- HfNb2Sn [P2_1/m]: PBEsol+DMFT largest persistent d-electron local moment in the paramagnet 0.121 Bohr magnetons, maximum instantaneous local moment of a d shell 1.740 Bohr magnetons, QP mass enhancement 1.084